At the rev-vdW-DF2//r2SCAN+rVV10 level, the reaction HF(g) → HF(surface, split or whole) on Ge(100)-(2×1):H (one H on each dimer atom) after adsorbing 2.3 HF per nm² (cell area 1.28 nm²) (remark: r2SCAN+rVV10 missed its lab check on metals; a rebuilt layer, which a real surface needn't reach) shows an average reaction energy from zero to this coverage of -0.41 eV and a ΔE_r averaged over the coverage interval starting at 1.6 nm⁻² and ending at this coverage of -0.35 eV. At the RPBE//r2SCAN+rVV10 level, the reaction H(surface) + HBr(g) → Br(surface) + H2(g) on 4H-SiC(0001), with one H on each top Si atom, after replacing 3.1 H per nm² by Br (0.98 nm² cell) (remark: r2SCAN+rVV10 missed its lab check on metals; on the hexagonally stacked one of this polytype's two terraces) shows an average reaction energy from zero to this coverage of -0.54 eV and a ΔE_r averaged over the coverage interval starting at 1.0 nm⁻² and ending at this coverage of -0.54 eV. According to rev-vdW-DF2//r2SCAN+rVV10, the reaction S(g) → S(surface) on S-covered Ru(101̄0) at a coverage of 2.2 S atoms/nm², starting from the clean surface (cell area 0.92 nm²) (remark: r2SCAN+rVV10 missed its lab check; r2SCAN+rVV10's magnetism here may be an artefact) has an average reaction energy from zero to this coverage of -6.06 eV. According to r2SCAN+rVV10, the reaction H(surface) + HCl(g) → Cl(surface) + H2(g) on diamond(111), with one H on each top C atom, after replacing 4.6 H per nm² by Cl (cell area 0.88 nm²) (remark: this method missed its lab check on metals) has an average reaction energy from zero to this coverage of 0.64 eV and a ΔE_r averaged over the coverage interval starting at 1.1 nm⁻² and ending at this coverage of 0.65 eV. At the r2SCAN+rVV10 level, the reaction NH2(surface) + HCl(g) → Cl(surface) + NH3(g) on partially Cl-exchanged GaN(101̄0) (2.0 NH₂ per nm² replaced by Cl), originally with one NH₂ on each top Ga and one H on each top N (cell area 0.99 nm²) (remark: not checked against measurements) shows an average reaction energy from zero to this coverage of -1.15 eV and a ΔE_r averaged over the coverage interval starting at 1.0 nm⁻² and ending at this coverage of -1.15 eV. At the RPBE//r2SCAN+rVV10 level, the reaction H2O(g) → O(surface) + H2(g) on initially bare Rh(111), after adsorbing 5.4 O per nm² (0.75 nm² cell) (remark: r2SCAN+rVV10 missed its lab check; r2SCAN+rVV10's magnetism here may be an artefact) shows an average reaction energy from zero to this coverage of 0.77 eV. At the RPBE//r2SCAN+rVV10 level, the reaction O(surface) + 1/2 S2(g) → S(surface) + 1/2 O2(g) on initially clean m-WO₃(001) with substitutional S_O at an areal density of 1.8 nm⁻² (cell area 1.08 nm²) (remark: not checked against measurements) shows an average reaction energy from zero to this coverage of 1.80 eV. According to HSE06//r2SCAN+rVV10, the reaction O(surface) + 2 HF(g) → 2 F(surface) + H2O(g) on clean rutile GeO₂(110) surface after O → 2 F exchange at 0.9 O sites per nm² (cell area 1.07 nm²) (remark: not checked against measurements; sensitive to the slab's thickness) has an average reaction energy from zero to this coverage of -1.38 eV.